DFT results

MACE-MPA-0 (machine-learned potential) predicts that CuAsO4 (space group C2/c, monoclinic) has a Voigt–Reuss–Hill shear modulus of 17.28 GPa, an aggregate Young's modulus Y (VRH) of 41.09 GPa and a Poisson's ratio (Voigt–Reuss–Hill average) of 0.189.
PET-OMat-S (machine-learned potential) gives Sc7Co2S2 (space group Imm2) a Voigt–Reuss–Hill shear modulus of 42.49 GPa, an aggregate Young's modulus Y (VRH) of 108.6 GPa, a Poisson's ratio (Voigt–Reuss–Hill average) of 0.278, a polycrystalline P-wave velocity of 5.853 km/s, a transverse sound velocity v_t of the polycrystalline aggregate of 3.244 km/s and an elastic Debye temperature θ_D of 406.3 K.
PET-OMAD-S (machine-learned potential) predicts that hexagonal WSi2 has a Voigt–Reuss–Hill shear modulus of 136.0 GPa, an aggregate Young's modulus Y (VRH) of 336.9 GPa, a C11 of 409.4 GPa, a C12 of 88.49 GPa, a C13 of 142.1 GPa and a C33 of 372.4 GPa. In experiments on WSi2 (I4/mmm), the shear modulus is 204 GPa and the Young's modulus is 467.9 GPa.
PET-MAD-S 1.6 (machine-learned potential) predicts that ordered Nb5Mo0.5W0.5 (space group C2/m, monoclinic) has a Voigt–Reuss–Hill shear modulus of 23.18 GPa, an aggregate Young's modulus Y (VRH) of 65.42 GPa, a highest zone-center phonon frequency of the computed cell of 198.6 cm⁻¹, an alloy formation enthalpy from the P-3m1 parent compounds Nb5Mo and Nb5W of 0.839 meV per atom, a Poisson's ratio (Voigt–Reuss–Hill average) of 0.411 and a polycrystalline P-wave velocity of 4.035 km/s.
PET-OMat-S (machine-learned potential) gives BaMgAuZn (space group R3m, rhombohedral) a Voigt–Reuss–Hill shear modulus of 11.81 GPa, an aggregate Young's modulus Y (VRH) of 31.94 GPa, a C11 of 69.34 GPa, a C12 of 41.48 GPa, a C13 of 20.42 GPa and a C33 of 42.29 GPa.
SevenNet-0 (machine-learned potential) gives BaCa3Pt6Cu2 (space group R3m) a Voigt–Reuss–Hill shear modulus of 32.47 GPa, an aggregate Young's modulus Y (VRH) of 89.07 GPa, a highest zone-center phonon frequency of the computed cell of 214.7 cm⁻¹, an alloy formation enthalpy from the R-3m parent compounds Ca2Pt3Cu and Ba2Pt3Cu of 17.16 meV per atom, a Poisson's ratio (Voigt–Reuss–Hill average) of 0.371 and a polycrystalline P-wave velocity of 3.776 km/s.
MACE-MPA-0 (machine-learned potential) predicts that PdCuZnAl (space group P4mm, tetragonal) has a Voigt–Reuss–Hill shear modulus of 38.62 GPa, an aggregate Young's modulus Y (VRH) of 104.8 GPa, a C11 of 137.6 GPa, a C12 of 115.4 GPa, a C13 of 111.5 GPa and a C33 of 150.1 GPa.
SevenNet-0 (machine-learned potential) predicts that RbCaCO3F (space group P-6m2) has a Voigt–Reuss–Hill shear modulus of 22.95 GPa, an aggregate Young's modulus Y (VRH) of 59.45 GPa, a C11 of 79.21 GPa, a C12 of 30.97 GPa, a C13 of 30.96 GPa and a C33 of 92.57 GPa.
DFT (r2SCAN) gives Co7Ga3 (space group C2/m, monoclinic) (remark: doubtful) a Voigt–Reuss–Hill shear modulus of 89.20 GPa, an aggregate Young's modulus Y (VRH) of 230.4 GPa, a Poisson's ratio (Voigt–Reuss–Hill average) of 0.291, a polycrystalline P-wave velocity of 5.822 km/s, a transverse sound velocity v_t of the polycrystalline aggregate of 3.160 km/s and an elastic Debye temperature θ_D of 464.3 K.
PET-OMAD-S (machine-learned potential) gives AgGaS2 (space group P3m1, trigonal) a Voigt–Reuss–Hill shear modulus of 12.79 GPa, an aggregate Young's modulus Y (VRH) of 36.44 GPa, a C11 of 100.0 GPa, a C12 of 67.42 GPa, a C13 of 57.29 GPa and a C33 of 181.7 GPa. Experimentally, AgGaS2 (I-42d) has a shear modulus of 19 GPa and a Young's modulus of 52 GPa.
MACE-MPA-0 (machine-learned potential) gives In3Bi3Te5Se (space group Cm, monoclinic) a Voigt–Reuss–Hill shear modulus of 11.50 GPa, an aggregate Young's modulus Y (VRH) of 30.14 GPa, a highest zone-center phonon frequency of the computed cell of 130.8 cm⁻¹, an alloy formation enthalpy from the R3m parent compounds InBiTe2 and InBiSe2 of 6.227 meV per atom, a Poisson's ratio (Voigt–Reuss–Hill average) of 0.310 and a polycrystalline P-wave velocity of 2.499 km/s.
PET-OMat-S (machine-learned potential) predicts that Pd2Ag7 (space group P-31m, trigonal) has a Voigt–Reuss–Hill shear modulus of 29.95 GPa, an aggregate Young's modulus Y (VRH) of 81.74 GPa, a C11 of 150.8 GPa, a C12 of 79.76 GPa, a C13 of 71.25 GPa and a C33 of 161.3 GPa.
SevenNet-0 (machine-learned potential) gives NiVO4 (space group C2/m, monoclinic) a Voigt–Reuss–Hill shear modulus of 29.97 GPa, an aggregate Young's modulus Y (VRH) of 80.87 GPa, a Poisson's ratio (Voigt–Reuss–Hill average) of 0.349, a polycrystalline P-wave velocity of 5.639 km/s, a transverse sound velocity v_t of the polycrystalline aggregate of 2.715 km/s and an elastic Debye temperature θ_D of 398.9 K.
PET-OMat-S (machine-learned potential) gives NiAgCu2 (space group I4/mmm, tetragonal) a Voigt–Reuss–Hill shear modulus of 41.83 GPa, an aggregate Young's modulus Y (VRH) of 114.1 GPa, a C11 of 168.3 GPa, a C12 of 122.6 GPa, a C13 of 127.6 GPa and a C33 of 167.6 GPa.
SevenNet-l3i5 (machine-learned potential) gives Ta4WCr (space group P4/mmm, tetragonal) a Voigt–Reuss–Hill shear modulus of 36.76 GPa, an aggregate Young's modulus Y (VRH) of 104.3 GPa, a C11 of 276.2 GPa, a C12 of 183.2 GPa, a C13 of 185.9 GPa and a C33 of 265.8 GPa.
EAM (force field) gives WMo2Co2 (space group I4mm, tetragonal) a Voigt–Reuss–Hill shear modulus of 89.98 GPa, an aggregate Young's modulus Y (VRH) of 236.2 GPa, a C11 of 328.8 GPa, a C12 of 167.5 GPa, a C13 of 158.4 GPa and a C33 of 271.8 GPa.
MACE-MPA-0 (machine-learned potential) predicts that Sc6O5 (space group C2/m) has a Voigt–Reuss–Hill shear modulus of 90.86 GPa, an aggregate Young's modulus Y (VRH) of 231.2 GPa, a Poisson's ratio (Voigt–Reuss–Hill average) of 0.272, a polycrystalline P-wave velocity of 8.302 km/s, a transverse sound velocity v_t of the polycrystalline aggregate of 4.644 km/s and an elastic Debye temperature θ_D of 662.6 K.
PET-MAD-S 1.6 (machine-learned potential) gives ordered Y2PTe0.75Se0.25 (space group Imm2, orthorhombic) a Voigt–Reuss–Hill shear modulus of 41.17 GPa, an aggregate Young's modulus Y (VRH) of 101.7 GPa, a highest zone-center phonon frequency of the computed cell of 297.2 cm⁻¹, an alloy formation enthalpy from the P63/mmc parent compounds Y2PTe and Y2PSe of 6.155 meV per atom, a Poisson's ratio (Voigt–Reuss–Hill average) of 0.235 and a polycrystalline P-wave velocity of 4.763 km/s.
PET-OMat-S (machine-learned potential) predicts that HgMoNi2 (space group P4/mmm, tetragonal) has a Voigt–Reuss–Hill shear modulus of 58.35 GPa, an aggregate Young's modulus Y (VRH) of 156.5 GPa, a C11 of 271.8 GPa, a C12 of 116.0 GPa, a C13 of 125.2 GPa and a C33 of 206.2 GPa.
rVV10 predicts that ordered In0.5Ga0.5Se0.875Te0.125 (space group Pm, monoclinic) has a Voigt–Reuss–Hill shear modulus of 13.72 GPa, an aggregate Young's modulus Y (VRH) of 35.40 GPa and a Poisson's ratio (Voigt–Reuss–Hill average) of 0.290.
PET-OMAD-S+D3(BJ) (machine-learned potential) gives ordered ZrSnS0.5Se3.5 (space group P3m1, trigonal) a Voigt–Reuss–Hill shear modulus of 26.58 GPa, an aggregate Young's modulus Y (VRH) of 66.19 GPa, a C11 of 111.2 GPa, a C12 of 31.31 GPa, a C13 of 19.91 GPa and a C33 of 53.08 GPa.
DFT-PBEsol gives Mn2SnF6 (space group P-31m) a Voigt–Reuss–Hill shear modulus of 19.73 GPa, an aggregate Young's modulus Y (VRH) of 53.94 GPa, a C11 of 105.2 GPa, a C12 of 66.25 GPa, a C13 of 57.27 GPa and a C33 of 66.13 GPa.
PET-OMAD-S (machine-learned potential) predicts that Ca6Cu6As3PSb2 (space group P-6, hexagonal) has a Voigt–Reuss–Hill shear modulus of 46.54 GPa, an aggregate Young's modulus Y (VRH) of 114.2 GPa, a highest zone-center phonon frequency of the computed cell of 299.3 cm⁻¹, an alloy formation enthalpy from the P-62m parent compounds Ca3Cu3As2Sb and Ca3Cu3P2Sb of -0.439 meV per atom, a Poisson's ratio (Voigt–Reuss–Hill average) of 0.227 and a polycrystalline P-wave velocity of 4.906 km/s.
DFT-PBEsol predicts that PdPt3Te8 (space group R-3, rhombohedral) (remark: doubtful: differences from other cells or methods may come from unequal k-meshes, smearings or other settings) has a Voigt–Reuss–Hill shear modulus of 32.93 GPa, an aggregate Young's modulus Y (VRH) of 89.31 GPa, a C11 of 145.7 GPa, a C12 of 82.99 GPa, a C13 of 80.74 GPa and a C33 of 149.3 GPa.